Calculated properties

| crystal | space group | theory | calculated least direct gap [eV] |
|---|---|---|---|
| O$_{3}$SbSc | Pnma | HSE | 3.55 |